DFT results

compound, space group, case, method, remark, result
HfPtGa6, No. 166, "Hf_i^{×}, 32-atom host supercell", r²SCAN+SOC, -, density of states within about 0.4 eV of the Fermi level 0.319 states/eV per atom
Ni3GeSi2, P21/m, -, PBEsol, without LO-TO splitting, top optical phonon 392 cm⁻¹
TiMoAlC, No. 186, "V_Mo^{×}, 32-atom cell, chemical potentials of the pure elements", PET-OMAD-S (machine-learned potential), -, defect formation energy 3.71 eV
Pt7Ag5 (100), No. 10, 11.9 Å slab, HSE12s, doubtful: it includes the strain energy of another functional's geometry, surface energy 1.49 J/m²
CuIn2PSe2 (100), No. 119, 8.2 Å slab, PBEsol, -, electron affinity 4.44 eV
Mg2Pb3S5, C2/m, -, r²SCAN, -, lattice constant a 6.892 Å; lattice constant b 3.980 Å; lattice constant c 16.88 Å
Tl2SeI4 (101), No. 139, 5.9 Å slab, r²SCAN, -, calculated band gap 1.63 eV
Ca6Zn5Ga (010), No. 65, 22.9 Å slab, r²SCAN, -, calculated band gap 0.00 eV
ordered PbSe0.375Te0.625, No. 25, "V_Te^{×} (site 3 of 3), 32-atom cell, chemical potentials of the pure elements", PET-MAD-S 1.6 (machine-learned potential), -, defect formation energy 2.56 eV
NbPdTe2, No. 14, -, r²SCAN+D3(BJ), -, density of states within about 0.4 eV of the Fermi level 0.441 states/eV per atom
Zn6S2Te3Se, No. 1, -, r²SCAN, -, energy of formation -0.72 eV per atom
Y2Sc4AlN7, No. 166, "Li_i^{×}, 42-atom host supercell", AM05, -, calculated gap between filled and empty levels 0.000 eV
simple cubic Po, -, -, HSE12s, -, density of states within about 0.2 eV of the Fermi level 0.530 states/eV per atom; mean Fermi velocity 17.82 10⁵ m/s
TiW3 (0001), No. 166, 5.5 Å slab, r²SCAN, -, surface energy 3.50 J/m²
RhPdZnGa, -, "film with its surfaces parallel to the (110) planes, thickness ≈ 8 Å, Al substituted for the outermost Ga", SCAN+rVV10, doubtful, density of states within about 0.2 eV of the Fermi level 0.359 states/eV per atom
TaCo2B4, No. 71, "O_i^{×}, 35-atom cell, chemical potentials of the pure elements", r²SCAN, -, defect formation energy 3.47 eV